crystal & symmetry & system & functional & remark & result \\
\hline
the reaction IrCp(CO)2* + O* → Ir(cyclo[CCHCHCHCH])(CO)2* + OH* on Ir(211) precovered with 7.7 O per nm² & - & 1.82 nm² cell & harmonic transition-state theory on rev-vdW-DF2 & this method missed its lab check on clean surfaces' barriers; an adsorbed state may be short-lived; may be too fast, as any rise to the separated fragments isn't counted & log₁₀(k$_1$/s⁻¹), forward step, per site with θ = 1 for each adsorbed reactant, T = 200 °C 1.9; log₁₀(k$_1$/s⁻¹), forward step, per site with θ = 1 for each adsorbed reactant, T = 300 °C 3.8; log₁₀(k$_1$/s⁻¹), forward step, per site with θ = 1 for each adsorbed reactant, T = 400 °C 5.3 \\
hydroxylated monoclinic HfO2(-111), with 2.3 terminal OH and 2.3 bridging OH per nm² & - & surface Hf atom (bonded to 7 O; 1.5 Å below the adsorbate-free surface's top heavy atom) beside intact adsorbed WCl6, coverage 0.76 per nm² & r2SCAN ΔSCF on r2SCAN+rVV10 geometries & its lab check passed, but had no case like this; at best metastable, as a reacted form is lower; a bond of the surface opens; less sure for a transition metal in a compound & XPS chemical shift of Hf 4f7/2 from the substrate component -0.28 eV; initial-state component of the Hf 4f7/2 binding energy shift with respect to the substrate line -0.48 eV; final-state component of the Hf 4f7/2 CLS (referenced to the substrate line) 0.20 eV \\
a single Pt adatom on Rh(111) & - & - & RPBE & the same calculation in r2SCAN+rVV10 missed its lab check on barriers & lowest hopping diffusion barrier 0.173 eV \\
SiO$_2$ & P4$_1$2$_1$2, No. 92 & low cristobalite, [001] uniaxial tensile loading, transverse and shear stresses relaxed & r2SCAN & not checked against measurements; in r2SCAN an instability sets in before the peak; the crystal gives way abruptly & engineering strain at the peak of the tensile stress–strain curve 51.2 % \\